gallium silicate model compound Si(OH)3-OGa(OH)2(H2O) undergoing Si–O rupture through acidic hydrolysis with H3O⁺ in aqueous medium, with 3 extra explicit water molecules and 1 M etchant, via an associative route
functional: PBE0-D3(BJ)/SMD//B3LYP-D4
remark: this method missed its lab check; includes the metal's uptake of water; the metal may hold too few waters; forms with a further bridge, which can be much lower, were left out
ΔG(separated reactants → adduct Int2) at 25 °C: 34.1 kJ/mol

the aqueous cleavage of the Si-F bond of Si(OSiH3)3-F (a cluster model of fluorinated SiO2) by water (helped by H3PO4), 3 further explicit waters, etchant at 1 mol/L, associative path
functional: r2SCAN-D4/SMD//B3LYP-D4
remark: this method missed its lab check
ΔG(separated reactants → adduct Int2) at 25 °C: 44.9 kJ/mol